[DFT (PBEsol)] Rb2TeBr3ClI2 in Cm: E_f = -1.2 eV per atom
[hybrid DFT (HSE06)] Co5Al in P-62m, (10-10) facet, thickness t = 11.2 Å (remark: doubtful: the cells may be in different spin or electronic states, so their differences needn't come from the stated change): N(E) within ~0.2 eV of EF = 0.202 states/eV per atom, electron spin polarization in an energy window around EF = 14.79 %, largest on-site spin moment = 2.019 μ_B
[r2SCAN+rVV10] Ti2Ag in I4/mmm, copper on the titanium site (Cu_Ti), sublattice concentration 1/18: N(E) within ~0.4 eV of EF = 0.720 states/eV per atom
[HISS] Na2SrCoO4 in I-4, (100) surface, 5.7 Å film: largest on-site spin moment = 2.208 μ_B
[sX-LDA] Cd2HgSe2Te in Cm, neutral mercury on the cadmium site (Hg_Cd) (next to 2 Se and 2 Te), 36 atoms/cell: computed widest DOS gap near the Fermi level EF = 0.471 eV, computed E_LUMO − E_HOMO = 0.471 eV
[hybrid DFT (HSE06)] Sc6IrAg5 in Immm, neutral silver vacancy (V_Ag) (site 2 of 3), 24 atoms/cell: N(E) within ~0.4 eV of EF = 0.583 states/eV per atom
[DFT (r2SCAN)] Ir5InAl4 in P4/mmm: atomic volume = 14 Å³/atom
[hybrid DFT (HSE06)] Ru2InSn in P4/mmm, neutral indium vacancy (V_In), 32 atoms/cell (remark: doubtful): N(E) within ~0.4 eV of EF = 0.409 states/eV per atom
[r2SCAN+rVV10] ZrRhAs in F-43m: computed direct band gap = 1.650 eV
[HISS] Zr4NiZn3 in P4/mmm, (110) surface, 6.9 Å film: vacuum work function = 4.1 eV
[PET-OMAD-S (machine-learned potential)] Zr3NbAl2C2 in P3m1: E_f = -0.7 eV per atom
[hybrid DFT (HSE06)] CaCl2 in Pbcn, Bi substituting for Ca, 1 in 8: computed widest DOS gap near the Fermi level EF = 2.953 eV, computed E_LUMO − E_HOMO = 1.754 eV, M_tot per cell = 1 μ_B, largest on-site spin moment = 0.438 μ_B; vs observed: undoped CaCl2 (Pnnm): band gap = 10.5 eV (single crystal, XPS and quantum yield)